Computed values

scandium tin selenide Sc$_6$SnSe$_5$ in C2/m, monoclinic, neutral Sn antisite on the Se site (site 1 of 3), supercell of 36 atoms by r²SCAN => density of electronic states g(E) within roughly 0.4 eV on either side of the Fermi level 0.472 states/eV per atom